First-principles data

We ran HSE06 (relaxed in HSE06) + transition-state theory with r²SCAN prefactors on interstitial H in amorphous InGaZnO4 (cooled at 3 K/ps) (mean over sites) (remark: a learned potential made the glass; not checked against measurements; only 11 of 32 sites gave a value; in r2SCAN it would probably ionise first at some sites; a larger cell would probably lower r2SCAN's barrier at most sites) and found that its log10 k_hop(100 °C) in s⁻¹, minimum-Ea transfer of H from a metal cation to a lattice oxygen giving OH, charge state -1 is -1.4, its log10 k_hop(250 °C) in s⁻¹, minimum-Ea transfer of H from a metal cation to a lattice oxygen giving OH, charge state -1 is 2.8 and its log10 k_hop(400 °C) in s⁻¹, minimum-Ea transfer of H from a metal cation to a lattice oxygen giving OH, charge state -1 is 5.2.